Calculated properties

compound, case, theory, remark, result
the gas-phase ligand exchange MoOCl3 + SiH3N(CH3)2 → MoO(N(CH3)2)Cl2 + SiH3Cl, -, ωB97X-D3(BJ), -, "activation entropy at 298 K and 1 bar (from separated reactants, doublet path) -202.4 J/(mol K); zero-point contribution to the activation enthalpy (from separated reactants, doublet path) 5.1 kJ/mol"
gas-phase reaction MoOCl4 + B(OH)(OSiH3)2 → Mo(OB(OSiH3)2)(OH)Cl4, second reactant: a molecular model of boron's hydroxyl; surface modeled: silica, ωB97X-D3(BJ) (ωB97X-V for some structures), -, "activation entropy at 298 K and 1 bar (from separated reactants, singlet path) -182.2 J/(mol K); zero-point contribution to the activation enthalpy (from separated reactants, singlet path) -9.5 kJ/mol"
the gas-phase silylation Ti(N(CH3)2)2Cl2 + SiH4 → Ti(N(CH3)2)2(SiH3)Cl + HCl, -, ωB97X-D3(BJ), -, "activation entropy at 298 K and 1 bar (from separated reactants, singlet path) -155.7 J/(mol K); zero-point contribution to the activation enthalpy (from separated reactants, singlet path) -0.6 kJ/mol"
addition MoO2Br2(g) + H2(g) → MoH(O)(OH)Br2(g), -, ωB97X-D3(BJ), -, "activation entropy at 298 K and 1 bar (from separated reactants, singlet path) -110.7 J/(mol K); zero-point contribution to the activation enthalpy (from separated reactants, singlet path) 10.6 kJ/mol"
the gas-phase protolysis ZrF4 + CH3OH → Zr(CH3O)F3 + HF, -, ωB97X-D3(BJ), -, "activation entropy at 298 K and 1 bar (from separated reactants, singlet path) -147.7 J/(mol K); zero-point contribution to the activation enthalpy (from separated reactants, singlet path) -2.3 kJ/mol"
addition MoO2F2(g) + N2H4(g) → MoO(NH2NH)(OH)F2(g), -, ωB97X-D3(BJ), -, "activation entropy at 298 K and 1 bar (from separated reactants, singlet path) -177.2 J/(mol K); zero-point contribution to the activation enthalpy (from separated reactants, singlet path) -4.5 kJ/mol"
gas-phase silyl group transfer between Pt(CH2CHCH2)2 and SiH4 producing Pt(CH2CHCH2)(SiH3) and CH3CHCH2, -, ωB97X-D3(BJ), -, "activation entropy at 298 K and 1 bar (from separated reactants, singlet path) -111.6 J/(mol K); zero-point contribution to the activation enthalpy (from separated reactants, singlet path) 1.4 kJ/mol"
the gas-phase reaction NH3 + SiH(NH2)3 → H2 + Si(NH2)4, second reactant: a molecular model of a hydride on nitride; surface modeled: silicon nitride, ωB97X-D3(BJ), -, "activation entropy at 298 K and 1 bar (from separated reactants, singlet path) -166.8 J/(mol K); zero-point contribution to the activation enthalpy (from separated reactants, singlet path) -1.1 kJ/mol"
the gas-phase oxidative addition MoCp(CO)(NO) + CH3CH2I → Mo(C2H5)CpI(CO)(NO), -, ωB97X-D3(BJ) (ωB97X-V for some structures), -, "activation entropy at 298 K and 1 bar (from separated reactants, singlet path) -185.5 J/(mol K); zero-point contribution to the activation enthalpy (from separated reactants, singlet path) 0.4 kJ/mol"
gas-phase silyl group transfer between Ga(CH3)3 and Si2H6 producing Ga(SiH3)(CH3)2 and SiH3CH3, -, ωB97X-D3(BJ), -, "activation entropy at 298 K and 1 bar (from separated reactants, singlet path) -180.5 J/(mol K); zero-point contribution to the activation enthalpy (from separated reactants, singlet path) 13.9 kJ/mol"
the gas-phase silylation MoOCl4 + Si2Cl6 → MoO(SiCl3)Cl3 + SiCl4, -, ωB97X-D3(BJ), -, "activation entropy at 298 K and 1 bar (from separated reactants, singlet path) -195.7 J/(mol K); zero-point contribution to the activation enthalpy (from separated reactants, singlet path) 2.4 kJ/mol"
gas-phase silylation Nb((CH3)3CN)(N(CH3)2)3 + SiH4 → Nb((CH3)3CN)(N(CH3)2)2(SiH3) + HN(CH3)2, -, ωB97X-D3(BJ), -, "activation entropy at 298 K and 1 bar (from separated reactants, singlet path) -122.4 J/(mol K); zero-point contribution to the activation enthalpy (from separated reactants, singlet path) 0.0 kJ/mol"
the gas-phase reaction Si(CH3)3(N(CH3)2) + Si(O)(OSiH3)3 → Si(CH2)(CH3)2(N(CH3)2) + Si(OH)(OSiH3)3, "second reactant: a molecular model of a non-bridging oxygen, which is an Si-O radical; surface modeled: silica", ωB97X-D3(BJ), -, "activation entropy at 298 K and 1 bar (from separated reactants, doublet path) -237.6 J/(mol K); zero-point contribution to the activation enthalpy (from separated reactants, doublet path) -1.2 kJ/mol"
the gas-phase ligand exchange WOCl4 + SiH(CH3)3 → WH(O)Cl3 + SiCl(CH3)3, -, ωB97X-D3(BJ), -, "activation entropy at 298 K and 1 bar (from separated reactants, singlet path) -171.6 J/(mol K); zero-point contribution to the activation enthalpy (from separated reactants, singlet path) 4.4 kJ/mol"
the gas-phase abstraction MoOCl4 + CH3 → MoOCl3 + CH3Cl, -, ωB97X-D3(BJ), -, "activation entropy at 298 K and 1 bar (from separated reactants, doublet path) -106.9 J/(mol K); zero-point contribution to the activation enthalpy (from separated reactants, doublet path) 4.9 kJ/mol"
gas-phase reaction Si(OCH3)3(CH2CH2CH3) + SiF(OH)(OSiH3)2 → Si(OCH3)2(CH2CH2CH3)(OSiF(OSiH3)2) + CH3OH, second reactant: a molecular model of a silanol beside a fluoride; surface modeled: silica, ωB97X-D3(BJ), -, "activation entropy at 298 K and 1 bar (from separated reactants, singlet path) -262.7 J/(mol K); zero-point contribution to the activation enthalpy (from separated reactants, singlet path) 3.8 kJ/mol"
the gas-phase abstraction TiI4 + CH3 → TiI3 + CH3I, -, ωB97X-D3(BJ), -, "activation entropy at 298 K and 1 bar (from separated reactants, doublet path) -132.7 J/(mol K); zero-point contribution to the activation enthalpy (from separated reactants, doublet path) 14.6 kJ/mol"
the gas-phase oxygen transfer MoO2Br2 + CO → MoOBr2 + CO2, -, ωB97X-D3(BJ), -, "activation entropy at 298 K and 1 bar (from separated reactants, singlet path) -149.8 J/(mol K); zero-point contribution to the activation enthalpy (from separated reactants, singlet path) 5.5 kJ/mol"
gas-phase silyl group transfer between SiH2Cl2 and Si2Cl6 producing SiH2ClSiCl3 and SiCl4, -, ωB97X-D3(BJ), -, "activation entropy at 298 K and 1 bar (from separated reactants, singlet path) -182.8 J/(mol K); zero-point contribution to the activation enthalpy (from separated reactants, singlet path) 2.3 kJ/mol"
formation of RhCl2 and CH3Cl from RhCl3 and CH3 via gas-phase abstraction, -, ωB97X-D3(BJ), a ground state's spin is unsure, "activation entropy at 298 K and 1 bar (from separated reactants, quartet path) -124.0 J/(mol K); zero-point contribution to the activation enthalpy (from separated reactants, quartet path) 15.5 kJ/mol"
gas-phase reaction Hf(CH3O)3Cp + Si(OH)(CH3)(OSiH3)2 → Hf(OSi(CH3)(OSiH3)2)(CH3O)3 + CpH, second reactant: a molecular model of a silanol beside a methyl; surface modeled: a low-k organosilicate, ωB97X-D3(BJ), "another of the model's groups binds in the highest saddle, which may lie too low", "activation entropy at 298 K and 1 bar (from separated reactants, singlet path) -254.4 J/(mol K); zero-point contribution to the activation enthalpy (from separated reactants, singlet path) -4.0 kJ/mol"
reaction of Ga(CH3)3 with HCOOH to form Ga(HCOO)(CH3)2 and CH4 in the gas phase, -, ωB97X-D3(BJ), -, "activation entropy at 298 K and 1 bar (from separated reactants, singlet path) -177.4 J/(mol K); zero-point contribution to the activation enthalpy (from separated reactants, singlet path) -2.6 kJ/mol"
gas-phase abstraction Ni(acac)2 + H → Ni(CH3C(O)CHC(CH2)O)(acac) + H2, acac: acetylacetonate, ωB97X-D3(BJ), a ground state's spin is unsure, "activation entropy at 298 K and 1 bar (from separated reactants, quartet path) -98.1 J/(mol K); zero-point contribution to the activation enthalpy (from separated reactants, quartet path) -6.7 kJ/mol"
the gas-phase abstraction Ni(EtCp)2 + OH → Ni(cyclo[C(CHCH3)CHCHCHCH])(EtCp) + H2O, -, ωB97X-D3(BJ), -, "activation entropy at 298 K and 1 bar (from separated reactants, doublet path) -171.6 J/(mol K); zero-point contribution to the activation enthalpy (from separated reactants, doublet path) 2.3 kJ/mol"
formation of NbBr4 and CH3Br from NbBr5 and CH3 via gas-phase abstraction, -, ωB97X-D3(BJ), -, "activation entropy at 298 K and 1 bar (from separated reactants, doublet path) -121.7 J/(mol K); zero-point contribution to the activation enthalpy (from separated reactants, doublet path) 8.1 kJ/mol"
gas-phase reaction H2O + Si(NH2)(OSiH3)3 → NH3 + Si(OH)(OSiH3)3, second reactant: a molecular model of an amino group on oxide; surface modeled: silicon oxynitride, ωB97X-D3(BJ), -, "activation entropy at 298 K and 1 bar (from separated reactants, singlet path) -194.3 J/(mol K); zero-point contribution to the activation enthalpy (from separated reactants, singlet path) 18.2 kJ/mol"
the gas-phase ligand exchange TiI4 + SiH2Cl2 → TiClI3 + SiH2ClI, -, ωB97X-D3(BJ), -, "activation entropy at 298 K and 1 bar (from separated reactants, singlet path) -165.2 J/(mol K); zero-point contribution to the activation enthalpy (from separated reactants, singlet path) 2.2 kJ/mol"
gas-phase silyl group transfer between Al(CH3)3 and SiH4 producing Al(SiH3)(CH3)2 and CH4, -, ωB97X-D3(BJ), -, "activation entropy at 298 K and 1 bar (from separated reactants, singlet path) -134.5 J/(mol K); zero-point contribution to the activation enthalpy (from separated reactants, singlet path) 3.6 kJ/mol"
gas-phase protolysis Ru(C2H5)Cp(CO)2 + HI → RuCpI(CO)2 + C2H6, -, ωB97X-D3(BJ), -, "activation entropy at 298 K and 1 bar (from separated reactants, singlet path) -150.7 J/(mol K); zero-point contribution to the activation enthalpy (from separated reactants, singlet path) -0.4 kJ/mol"
the gas-phase protolysis SiH(CH3)3 + N2H4 → Si(CH3)3(NHNH2) + H2, -, ωB97X-D3(BJ), -, "activation entropy at 298 K and 1 bar (from separated reactants, singlet path) -158.8 J/(mol K); zero-point contribution to the activation enthalpy (from separated reactants, singlet path) -7.5 kJ/mol"
vapor-phase conversion of WF6 and SiH2Cl2 into WHF5 and SiHCl2F by exchange of ligands, -, ωB97X-D3(BJ), -, "activation entropy at 298 K and 1 bar (from separated reactants, singlet path) -162.2 J/(mol K); zero-point contribution to the activation enthalpy (from separated reactants, singlet path) 6.9 kJ/mol"
vapor-phase conversion of Si(CH3)4 and AlCl3 into SiCl(CH3)3 and Al(CH3)Cl2 by exchange of ligands, -, ωB97X-D3(BJ), -, "activation entropy at 298 K and 1 bar (from separated reactants, singlet path) -160.4 J/(mol K); zero-point contribution to the activation enthalpy (from separated reactants, singlet path) 4.2 kJ/mol"